First-principles data

| crystal | symmetry | system | functional | min. optical phonon freq. at Γ (imag. as negative) [cm-1] |
|---|---|---|---|---|
| Pb₃Mg₂S₄Se | Imm2, orthorhombic | - | PET-MAD-S 1.6 (machine-learned potential) | -96.27 |
| NaInO₂ (sodium indate) | R3̄m, rhombohedral | - | DFT-LDA | -115.5 |
| AlInO₃ | P6₃/mmc, hexagonal | -0.5% strain applied along the [0001] axis | PET-OMat-S (machine-learned potential) | 91.99 |
| CdCaAsI | Pmm2, orthorhombic | - | MACE-MPA-0 (machine-learned potential) | 15.21 |
| Al₂LiNaSe₄ | C222₁, orthorhombic | - | MACE-MPA-0 (machine-learned potential) | 22.74 |
| HgCd₂MgS₄ | Amm2, orthorhombic | - | GGA-PBE | 29.64 |
| LuNi2Si2 | I4/mmm | -3% biaxial strain in the (001) plane | PET-MAD-S 1.6 (machine-learned potential) | 138.9 |
| Ge4C | Imma | - | GFN1-xTB (tight binding) | -852.6 |